Ca$_2$In$_4$S$_5$O$_3$ in Cm; r²SCAN; theoretical density: 4.562 g/cm3; mean nearest-neighbour distance: 2.364 Å; lattice constant a: 12.16 Å; cell length b: 7.242 Å; lattice constant c: 7.718 Å; ∠(a, c) of the conventional cell: 126.8 degrees
Al$_2$VAsO$_8$ in F-43m; HSE; theoretical density: 4.011 g/cm3; mean nearest-neighbour distance: 1.701 Å; lattice constant a: 7.988 Å; mean V–neighbor distance (4 nearest neighbors): 1.693 Å; mean As–neighbor distance (4 nearest neighbors): 1.679 Å
In$_3$Al$_2$N$_5$ in Imm2; r²SCAN; theoretical density: 5.852 g/cm3; mean nearest-neighbour distance: 1.974 Å; lattice constant a: 3.330 Å; cell length b: 16.75 Å; lattice constant c: 4.768 Å; mean distance between the nitrogen site and the 4 closest atoms: 2.058 Å
KAgSiF$_6$ in P312; r²SCAN; theoretical density: 3.365 g/cm3; mean nearest-neighbour distance: 1.890 Å; lattice constant a: 5.735 Å; lattice constant c: 5.007 Å; mean distance between the potassium site and the 6 closest atoms: 2.690 Å